Simulation summary

Within B3LYP-D4/C-PCM with 12 explicit outer waters, aqueous [Fe(H2O)6]²⁺ (octahedral, quintet) is found to have a mean bond length from Fe to water of 2.172 Å, a mean number of hydrogen bonds donated to the outer waters of 11.7 and a mean number of hydrogen bonds accepted from the outer waters of 2.7.